DFT results

Task: estimate the RPBE//r2SCAN+rVV10 result for the reaction Ga* + F* + SiBr4(g) → GaBr* + SiFBr3(g) at a top Ga atom (originally bonded to 6 F) on GaF3(01-12) surface at a six-coordinate site (surface unit cell of 2.01 nm²) (remark: not checked against measurements).
Answer: reaction energy of the ligand uptake step -0.67 eV

Task: estimate the rev-vdW-DF2//r2SCAN+rVV10 result for the reaction Zr(CH3COO)3* + CH3COOH(g) → Zr(CH3COO)4* + H* (on O) at a top Zr atom (originally bonded to 6 O) on clean monoclinic ZrO2(-111) surface (surface unit cell of 1.33 nm²) (remark: not checked against measurements; a state may be metastable).
Answer: reaction energy of the ligand uptake step -0.26 eV

Task: estimate the ωB97M-V//r2SCAN+rVV10 result for the reaction Hf(acac)3* + F* + Sn(acac)2(g) → Hf(acac)4* + SnF(acac)(g) at a top Hf atom (originally bonded to 6 F) on HfF4(-111) (surface unit cell of 1.78 nm²) (remark: not checked against measurements; a state may be metastable; crowded by its periodic images).
Answer: reaction energy of the ligand uptake step -0.03 eV

Q: What does ωB97M-V//r2SCAN+rVV10 give for the reaction Sc* + PMe3(g) → Sc(PMe3)* at a top Sc atom (originally bonded to 6 F) on ScF3(100) at its sixfold site (1.62 nm² cell) (remark: not checked against measurements; a state may be metastable)?
A: The reaction energy of the ligand uptake step is -1.19 eV.

Q: What does ωB97M-V//r2SCAN+rVV10 give for the reaction Cu* + Cl* + H2O(g) → Cu(OH)* + HCl(g) at a top Cu atom (originally bonded to 3 Cl) on CuCl(110) (1.60 nm² cell) (remark: not checked against measurements; the whole slab distorted, so it may not be the real surface)?
A: The reaction energy of the ligand uptake step is 1.13 eV.

Task: estimate the rev-vdW-DF2//r2SCAN+rVV10 result for the reaction Zr(OiPr)2* + F* + iPrOH(g) → Zr(OiPr)3* + HF(g) at the added Zr atom (originally bonded to 6 F) on β-ZrF4(100) with one ZrF4 adunit (surface unit cell of 1.54 nm²) (remark: not checked against measurements; a state may be metastable).
Answer: reaction energy of the ligand uptake step 0.37 eV